{"formula": "Rb2SeF4Br2", "sg": "I4/mmm", "case": "neutral Br vacancy, 36-atom cell", "xc": "PBE0", "calculated gap between filled and empty levels [eV]": 2.592, "net spin moment of the cell [μB]": 1, "largest spin moment on one atom [μB]": 0.281}
{"formula": "SrSn2Se3", "sg": "P-3m1", "case": "Cl-for-Se substitution (next to 6 Sn), 1 in 12", "xc": "GGA-PBEsol", "calculated gap between filled and empty levels [eV]": 0.000}
{"formula": "BaIrAlO6", "sg": "P312", "xc": "DFT-LDA", "calculated gap between filled and empty levels [eV]": 0.000}
{"formula": "CuAu-type copper indium disulfide", "case": "Re-for-In substitution, 1 in 8", "xc": "HSE", "calculated gap between filled and empty levels [eV]": 0.735}
{"formula": "sodalite-type C4A3", "case": "Ti-for-Ca substitution, 1 in 8", "xc": "DD-RSH-CAM", "calculated gap between filled and empty levels [eV]": 4.072, "net spin moment of the cell [μB]": 2, "largest spin moment on one atom [μB]": 1.723}
{"formula": "Ga5AlAs4Sb2", "sg": "P3m1", "case": "Zn-for-Ga substitution (site 1 of 5), 1 in 20", "xc": "DFT-LDA", "calculated gap between filled and empty levels [eV]": 0.000}
{"formula": "LaGaGe", "sg": "P3m1", "xc": "MS0", "calculated gap between filled and empty levels [eV]": 0.000}
{"formula": "orthorhombic strontium digermanide", "case": "neutral vacant Ge site (site 2 of 3), 24-atom cell", "xc": "RS-DDH", "calculated gap between filled and empty levels [eV]": 0.174, "net spin moment of the cell [μB]": 2, "largest spin moment on one atom [μB]": 0.151}
{"formula": "monoclinic aluminum orthoniobate", "sg": "C2/m", "case": "Au-for-Nb substitution, 1 in 6", "xc": "r²SCAN", "calculated gap between filled and empty levels [eV]": 1.267}
{"formula": "InAl2PAs2", "sg": "P3m1", "case": "Sn-for-Al substitution (site 4 of 4), 1 in 16", "xc": "r²SCAN", "remark": "doubtful: the moment doesn't fit the electron count, so bands are partly filled on this k-mesh", "calculated gap between filled and empty levels [eV]": 0.000}
{"formula": "In3Ga3P5As", "sg": "Pm", "case": "Sn-for-Ga substitution (site 1 of 3), 1 in 6", "xc": "HSE", "calculated gap between filled and empty levels [eV]": 0.000}
{"formula": "Ti3Al", "sg": "P63/mmc", "case": "Pb substituting for Ti, 16.7% Pb", "xc": "DFT-LDA", "calculated gap between filled and empty levels [eV]": 0.000}